Computed values

crystal	system	theory	BE(Cu 2p3/2) relative to the Fermi edge with single-line experimental calibration [eV]	copper 2p3/2 core-electron binding energy shift (ΔCEBE) from the same level in the substrate [eV]
pristine Cu(111)	surface Cu atom (bonded to 9 Cu, and to C of the adsorbate; level with the adsorbate-free surface's top heavy atom; one of 3 alike) beside intact adsorbed C2H5, surface concentration Γ = 1.14 nm⁻²	PBEsol ΔSCF on r2SCAN+rVV10 geometries	932.64	-0.17